First-principles data

Calculations on an ABC thermal ALD cycle for Ru on Ru(0001) (A = Ru(dmbd)(CO)3, B = O2, C = NH3) (doses: 10 Pa for 2 s then 100 Pa for 10 s then 100 Pa for 10 s, with 5 s purges, dmbd: 2,3-dimethylbutadiene) with a mean-field microkinetic model on optB88-vdW//rev-vdW-DF2 (worse than guessing on published processes) (remark: this model missed its lab check; the model has no sink for the precursor's carbon, so any that stays limits growth; self-limited growth; may be a numerical spike) yield a net Ru growth per cycle (200 °C) of 1.0 atoms/nm².